Computed values

| Compound | Case | Method | Remark | Longest aluminum-chlorine bond length in the adsorbate [Å] |
|---|---|---|---|---|
| AlCl3 adsorbed on Al-terminated Al3Ti(110) precovered with 8.6 CH3 per nm² | 1.4 nm² cell | rev-vdW-DF2 | the surface itself rearranges; the layer rearranges into a lower form than its reference; an adsorbed state may be short-lived; the layer has a lower arrangement that the search missed; the layer is metastable | 2.14 |